First-principles data

amorphous InGaZnO4 with a low mass density of 5.53 g cm⁻³, H atom (of a hydroxyl; nearest O at 0.989 and 1.68 Å; its O has Ga at 1.91 Å (which has 4 O), In at 2.08 Å (5 O)) at interstitial H (charge +1; as a hydroxyl; nearest metals Ga at 2.4 Å, Ga at 2.5 Å, In at 2.7 Å, Ga at 2.8 Å and In at 3.5 Å) / LAK on r2SCAN geometries (remark: such values missed their lab check, which had only other elements; a learned potential made the glass) / C_Q (e²qQ/h) of ²H 0.214 MHz / ηQ 0.12